Calculated properties

WOF2(OH)3²⁻ ion in water solution, octahedral structure, 2S + 1 = 2 by ωB97M-V/SMD//B3LYP-D4 with no outer waters => HOMO energy -7.058 eV, LUMO eigenvalue (state may have diffuse character) 1.024 eV, continuum solvation free energy ΔG_solv -905.8 kJ/mol, dipole moment about the center of mass 2.95 D
hydroxylated α-Al2O3(0001) with a bridging OH density of 15.3 nm⁻², band of the antisymmetric C-H stretch of CH2 bonded to C and Zn (mixed with the antisymmetric C-H stretch of CH3 bonded to C; one mode per cell) at the reacting site after the step O-SiMe3* + ZnEt2 → O-ZnEt* + SiMe3Et (earlier: SiMe3(NMe2) binds at O-H and loses NMe2 as HNMe2), cell area 1.4 nm² by rev-vdW-DF2 (remark: not checked against measurements; the product may have lower forms) => IIR per cell (E ⊥ surface) 0.2 km/mol
bare TiN(100), Cl atom (bonded to W, and to Ti of the surface; Cl-W 2.56 Å, Cl-surface Ti 2.45 Å) of intact adsorbed WOCl4, coverage 0.86 per nm² by PBEsol ΔSCF on r2SCAN+rVV10 geometries (remark: not checked against measurements) => Cl 2p3/2 binding energy shift relative to Cl bonded to W in gas-phase WOCl4 (work function of the adsorbate-free surface added) -4.31 eV
reaction Ir(CH2CHCHCH2)(Cp)* → Ir(cyclo[CCHCHCHCH])(CH2CHCHCH2)* + H* on Ir(100) by rev-vdW-DF2 (remark: this method puts whole depositions too far uphill; an adsorbate's ring lies on the surface, and has nearly left its metal) => surface reaction energy ΔE, each adsorbate in its own cell -4.25 eV
a-Ga-Zn-O (cation ratio Ga:Zn = 1:5), Zn atom (bonded to 4 O at 1.87 to 2.14 Å), defect-free quenched configuration #6 by r2SCAN with semicore states (remark: such values missed their lab check; a learned potential made the glass) => electric quadrupole interaction constant C_Q(⁶⁷Zn) 35.0 MHz
gas-phase protolysis Pt(acac)2 + H2O2 → Pt(acac)(OOH) + Hacac, Hacac: acetylacetone (enol), acac: acetylacetonate by ωB97X-D3(BJ) => length of the reacting Pt–O bond in the first reactant 1.99 Å, Mayer bond order in reactant 1 of the Pt–O bond involved in the reaction 1.21, atomic charge of Pt in the first reactant from Hirshfeld population analysis 0.34 e, second reactant's reacting H–O bond length 0.97 Å, Mayer bond index for the H-O bond that reacts in the second reactant 0.98
Ni atom dissolved interstitially in amorphous Al2SiO5, q = +2, EF = Eg/2 above the VBM, average of the lowest-energy sites of all cells by HSE06 on r2SCAN geometries (remark: not checked against measurements; a learned potential made the glass) => E_sol (ref. free Ni atom) -2.85 eV
HfSiO4 in I41/amd, La on Hf's site next to Si on Hf's site, charge -2, spin 1/2, about C1 symmetry, nucleus: Si with 3 O at 1.71 to 1.77 Å, part of the defect and with the most spin by HSE (remark: the isotropic part lacks core polarization) => isotropic part of the ²⁹Si hyperfine tensor -2477 MHz, anisotropic ²⁹Si hyperfine constant b (A∥ = a + 2b) -51.6 MHz
reaction Ni(tmeda)* → Ni(CH3N(CH2)CH2CH2N(CH3)CH3)* + H* on Al-terminated NiAl(100), tmeda: tetramethylethylenediamine by harmonic transition-state theory on optB88-vdW//rev-vdW-DF2 (remark: the same calculation in rev-vdW-DF2 missed its lab check on barriers; the barrier may be too low, as DFT didn't follow the whole path) => base-10 logarithm of the forward reaction rate constant in s⁻¹ at 200 °C 1.3, base-10 logarithm of the forward reaction rate constant in s⁻¹ at 300 °C 3.3, base-10 logarithm of the forward reaction rate constant in s⁻¹ at 400 °C 4.8, log10 of the reverse reaction rate per site in s⁻¹ at unit coverages and 300 °C -4.8
product complex of the gas-phase protolysis Rh(EtCp)(cod) + HI → Rh(cod)I + EtCpH, singlet; EtCpH: 1-ethylcyclopentadiene, cod: 1,5-cyclooctadiene by PBE0-D3(BJ)//ωB97X-D3(BJ) (remark: not checked against measurements) => relative enthalpy at 298 K (vs. separated reactants) -45.8 kJ/mol
monoclinic zirconia in P21/c, #14, N_O–Al_Zr center, q = +2, 3-coordinate O site, point group C1 by PBEsol at r2SCAN's lattice => mean separation of the defect's nitrogen atom from 2 neighbouring oxygen atoms 1.430 Å, mean separation of the defect's aluminum atom from 3 neighbouring oxygen atoms 1.874 Å
product complex of the gas-phase ligand exchange Pt(CH3)2(cod) + Al(N(CH3)2)3 → Pt(N(CH3)2)(CH3)(cod) + Al(N(CH3)2)2(CH3), singlet; cod: 1,5-cyclooctadiene by ωB97M-V//ωB97X-D3(BJ) (remark: not checked against measurements) => relative enthalpy at 298 K (vs. separated reactants) -51.5 kJ/mol